1. AgBaTeF [P4/nmm]: r²SCAN+rVV10 with independent particles and HSE06's gap IPA optical dielectric constant 6.00, spread of the absorption onset energy E_onset between polarisations 0.85 eV, photovoltaic efficiency limit for an absorber thickness of 500 nm 10.6 %, linear absorption coefficient at a wavelength of 589 nm 0.00 per μm
2. LiPtO2 [C2/m]: DFT (r2SCAN) ΔE_f -1.00 eV per atom
3. La8Pt3Au3 [R32]: DFT (r2SCAN) magnetization M 0.00 Bohr magnetons per atom
4. Sc3Cd3CN [P3m1]: r²SCAN+rVV10 total solar absorptance of a smooth, flat surface 38 %, plasmonic FOM (−Re ε/Im ε) at 633 nm 0.16, spectral reflectance at 633 nm 62 %, reflectance difference between polarizations at 633 nm 6 points
5. sodium hydrosulfide (NaHS) [P2_1/m]: rev-vdW-DF2 computed band-gap energy 3.20 eV
6. ZrSn6F16 [C2/c]: r²SCAN+rVV10 volume per atom 16.1 Å3/atom
7. GeNCl [Pca2_1]: r²SCAN+D4 magnetization M 0.00 Bohr magnetons per atom
8. KBaPd4Bi4 [P4mm]: DFT (r2SCAN) ΔE_f -0.52 eV per atom